Computed values

CH<sub>3</sub>CH(CH<sub>3</sub>)OH* → CH<sub>3</sub>C(CH<sub>3</sub>)OH* + H* on Rh(111) with 2.5 nm⁻² of preadsorbed N,N'-dimethylacetamidinate, 1.57 nm² cell, Me-amd: N,N'-dimethylacetamidinate; r²SCAN+rVV10//rev-vdW-DF2 (remark: the same calculation in rev-vdW-DF2 missed its lab check on clean surfaces' barriers; the slab's lower magnetic state isn't used); activation barrier relative to the adsorbed reactant: 0.97 eV
the reaction CH2C(CH2)NC* → CH2CCH2* + CN* on Ni-terminated δ-Ni2Si(100) (axes b < a < c) precovered with 7.6 Si per nm², 1.05 nm² cell; rev-vdW-DF2 (remark: this method missed its lab check on clean surfaces' barriers; the barrier may be too high, as the path starts above the reactants' lowest state); activation barrier relative to the adsorbed reactant: 1.34 eV; activation barrier for the back reaction starting from separately adsorbed products: 1.17 eV; ΔΔE_TS (covered − clean, each vs. gas phase): 0.25 eV
reaction Ti(N(CH3)2)3(Cp)* → Ti(CH3NCH2)(N(CH3)2)2(Cp)* + H* on Si-terminated C54-TiSi2(111) precovered with 4.4 I per nm², lateral cell area: 1.82 nm²; r²SCAN+rVV10//rev-vdW-DF2 (remark: the same calculation in rev-vdW-DF2 missed its lab check on clean surfaces' barriers); activation barrier relative to the adsorbed reactant: 0.74 eV; transition-state energy relative to the gas-phase reactant: 0.14 eV
the reaction Ir(CH2CH)(acac)* → Ir(acac)* + CH2CH* on Ir(100), acac: acetylacetonate; r²SCAN+rVV10//rev-vdW-DF2 (remark: the same calculation in rev-vdW-DF2 missed its lab check); activation barrier relative to the adsorbed reactant: 0.78 eV